DFT results

## K3Pb2Cl8 (P-1)
r²SCAN+rVV10 results
electron DOS effective mass: 5.5 m₀
effective density of states for electrons at T = 300 K: 3.2e+20 per cm³
spacing of the two lowest conduction bands in the spin channel of the CBM: 3.42 eV
hole effective mass: 11 m₀
density of states effective mass of holes: 6.6 m₀
effective valence band density of states (300 K): 4.2e+20 per cm³

## hafnium tin nitride (Hf2SnN) (R3m, rhombohedral)
r2SCAN results
volume-specific absorption cross-section σ_abs/V of a small sphere in H₂O (400–700 nm): 15 μm²/μm³
volume-specific absorption cross-section σ_abs/V of a small sphere in H₂O (700–1350 nm): 5.7 μm²/μm³

## strontium scandium hafnium arsenide (Sr3ScHf2As6) (C2/m, monoclinic)
r²SCAN+rVV10 results
Fermi-level density of states: 0.22 per eV per atom

## LiWMoO11P2 (Cm, monoclinic)
HSE06 results
largest magnitude of the magnetisation integrated over one Mo-centred atomic sphere: 0.40 μ_B

## intermetallic Fe4CoIr (C2/m, monoclinic)
r2SCAN results
enthalpy of formation: -0.17 eV per atom

## BaAgGa2Si (Imm2)
r2SCAN results
bare plasma frequency ω_pl: 4.07 eV
root mean square (RMS) electron velocity on the Fermi surface: 6.98 ×10⁵ m/s
product of resistivity and mean free path: 21.5 ×10⁻¹⁶ Ω m²
lowest free-carrier plasma energy: 3.29 eV
Drude plasma energy (maximum over directions): 4.68 eV
product of bulk resistivity and mean free path (ρ_0λ) along the optimal axis: 16.3 ×10⁻¹⁶ Ω m²

## SrRhTeO6 (P312)
r2SCAN results
O 2p orbital occupancy per atom: 5.0
normalized first moment of the occupied O 2p projected density of states about the VBM: -3.51 eV

## strontium palladium oxide (Sr4Pd4O11) (P1, triclinic)
r2SCAN results
ratio of bulk modulus to shear modulus: 2.79
speed of sound (longitudinal): 5.57 km s⁻¹
sound velocity v_T (shear mode): 2.75 km s⁻¹
mean acoustic wave velocity: 3.08 km s⁻¹
Debye temperature: 390 K
minimum lattice thermal conductivity κ_min: 1.1 W m-1 K-1

## C11H21O2P (P-1, triclinic)
r²SCAN+rVV10 results
C 2p orbital occupancy per atom: 3.0
normalized first moment of the occupied C 2p projected density of states about the VBM: -4.34 eV
H 1s orbital occupancy per atom: 0.7
normalized first moment of the occupied H 1s projected density of states about the VBM: -4.61 eV
P 3p orbital occupancy per atom: 2.1
normalized first moment of the occupied P 3p projected density of states about the VBM: -5.32 eV

## Mo3SCl7 (Cm, monoclinic)
r²SCAN+U+rVV10 results
calculated lowest direct bandgap: 3.10 eV

## potassium manganese telluride (K2MnTe2) (Ibam, orthorhombic)
r²SCAN+rVV10 results
Te 5p orbital occupancy per atom: 5.2
normalized first moment of the occupied Te 5p projected density of states about the VBM: -1.39 eV

## intermetallic Ag5Al4 (C2/m, monoclinic)
r2SCAN results
volume-specific absorption cross-section σ_abs/V of a small sphere in H₂O (400–700 nm): 12 μm²/μm³
volume-specific absorption cross-section σ_abs/V of a small sphere in H₂O (700–1350 nm): 3.2 μm²/μm³

## intermetallic BaCa2Au3 (Cmmm, orthorhombic)
r2SCAN results
resistivity × MFP, worst axis: 14.6 ×10⁻¹⁶ Ω m²

## intermetallic BaCaAuZn (Amm2, orthorhombic)
r2SCAN results
Fermi-level density of states: 0.67 per eV per atom

## CsZn2Br5 (P21/m)
r²SCAN+rVV10 shifted to the HSE06 gap results
static index of refraction (electronic only): 1.84
optical dielectric constant: 3.38
refractive index at 589 nm: 1.88
Δn (long-wavelength limit): 0.066
589 nm birefringence: 0.071
Abbe number: 29

## ordered Rb0.5Na0.5GaCl4 (R-3, rhombohedral)
r²SCAN+rVV10 results
calculated lowest direct bandgap: 5.20 eV